Calculated properties

interstitial H in a non-crystalline In-Ga-Zn mixed oxide (In:Ga:Zn = 1:1:4 by moles of metal), simulation cell of 156 atoms, sample ID 4 by HSE06 + transition-state theory with r2SCAN prefactors (remark: a learned potential made the glass; the activation energy is too high, to judge by measurements) → Ea of defect diffusion in charge state +1, 100–400 °C 1.02 eV, lg(D0 / cm² s⁻¹), charge state +1, Arrhenius fit over 100–400 °C -1.5
product complex of the gas-phase reaction Hf(CH3O)3Cp + SiF(OH)(OSiH3)2 → Hf(OSiF(OSiH3)2)(CH3O)2Cp + CH3OH, singlet; second reactant: a molecular model of a silanol beside a fluoride; surface modeled: silica by PBE0-D3(BJ)//ωB97X-D3(BJ) (remark: not checked against measurements) → relative enthalpy at 298 K (vs. separated reactants) -79.3 kJ mol⁻¹
TiC (titanium monocarbide) (Fm-3m), cleavage on the (110) plane, cleavage across an interplanar gap of 1.53 Å, exposing Ti and C atoms on each side by r2SCAN meta-GGA → areal density of broken bonds 30.2 per nm², P-wave modulus perpendicular to the plane 519 GPa
Si(CH3)2(OC(CH3)(CHC(CH3)(O))) on Co(0001) by rev-vdW-DF2 (remark: this method missed its lab check) → E_f (vs. CH4(g), H2O(g), SiH4(g), H2(g)) 3.37 eV
otherwise H-covered Si(001)-2×1, band of the symmetric Si-H stretch of SiH3 bonded to Ge (one mode per cell) at the reacting site after the step SiH3Cl(g) → SiH3* + Cl* (at neighbouring atoms of two dimers in one row (bare Ge and bare Ge)), 2.4 nm² cell by r2SCAN+rVV10 (remark: the product may have lower forms) → band position (harmonic approximation) 2207 1/cm, anharmonic wavenumber estimated from a Morse potential 2130 1/cm, harmonic vibrational frequency upon H-to-D isotopic substitution 1571 1/cm
O-site vacancy in amorphous quaternary In–Ga–Zn–O, In:Ga:Zn = 2:1:1, simulation cell of 171 atoms, sample ID 1 by r2SCAN meta-GGA (remark: a learned potential made the glass; not checked against measurements) → average relative energy across all O sites, each only locally relaxed, with the most stable configuration found as zero, charge +2 1.51 eV, spread (standard deviation) of the site energies over all O sites in charge state +2, each locally relaxed 0.61 eV
gaseous (COF)2, name: oxalyl fluoride by ωB97X-D3(BJ) → ZPVE 0.646 eV, minimum harmonic frequency ω_min 44 1/cm, max. harmonic vib. freq. 1958 1/cm
gas-phase dissociation AsH(vinyl)⁻ → As(vinyl) + H⁻ by ωB97M-V//ωB97X-D3(BJ) (remark: not checked against measurements) → reaction energy for dissociation at 0 K 3.37 eV